Simulation summary

SnS2 (space group I-42d), (110) surface, 10.1 Å film / sX-LDA / theoretical band gap: 2.23 eV [measured: bulk SnS2 (berndtite, P-3m1): band gap = 2.1 eV]
BaPdAg (space group P-6m2), Cd_Ag defect, 1/12 substitution / r2SCAN+D3(BJ) / substitution energy: -0.38 eV
Y6GaSn2 (space group P-62m), (10-10) face, thickness t = 21.3 Å / r²SCAN / work function: 2.95 eV
Mo2Pd3 (space group I4/mmm), (110) surface, 5.8 Å film / r²SCAN / work function: 4.55 eV
AgAuS2 (space group P-1) / PBEsol+D3 / theoretical gap between filled and empty levels: 0.000 eV
CeSbTe, (001) film, about 9 Å thick, with S for the outermost Te / PBEsol / mean distance to the nearest neighbour: 3.087 Å / height between the outermost atoms: 6.132 Å / distance from a replaced site to the nearest atom of the rest of the film: 3.105 Å
LaGa4Al (space group Cmcm) / SevenNet-0 (machine-learned potential) / lowest optical phonon at the zone centre (negative if imaginary): 28.89 cm⁻¹
RuRh2Pd (space group P4/mmm), (110) face, thickness t = 5.7 Å / r²SCAN / work function: 4.92 eV
CaBi2O6 (space group P-31m), neutral V_Bi defect, 27-atom supercell, referenced to the pure elements / r²SCAN / formation energy: 7.72 eV
BaYLiSe3 (space group P21/m) / HSE06 / theoretical band gap: 2.27 eV
GeSi2 (space group I41/amd), neutral Si_Ge defect, calculated in a cell of 30 atoms / r²SCAN / mean outward shift of the defect site's first shell of neighbours: -0.034 Å / largest shift of a host atom: 0.034 Å
Ba4MnNi3As4N2 (space group P1) / PBEsol+DMFT / largest lasting moment of a d shell in the paramagnet: 2.469 μB / largest instantaneous moment of a d shell: 2.974 μB
Ga2Te5 (space group Cmc21), 2D slab, layer count 2 / r2SCAN+D3(BJ) / electron effective mass: 0.23 m_e
Cs2KI3, film with its surfaces parallel to the (11-20) planes, ~10 Å thick ({110} of the parent cubic lattice) / PBEsol / electron affinity: 1.70 eV
Ti3RhCo2Ir6 (space group P2/m) / r²SCAN / elastic Debye temperature: 447.6 K
Al3N2As (space group P63mc) / PBEsol / density of states within about 0.4 eV of the Fermi level: 0.155 states/eV per atom